{"formula": "SiF overlayer on Mo(321)", "case": "A = 1.11 nm²", "xc": "RPBE//rev-vdW-DF2", "average formation energy per adsorbate at a coverage of 11.7 nm⁻², relative to gas-phase HF, SiH4 and H2 [eV]": -1.85}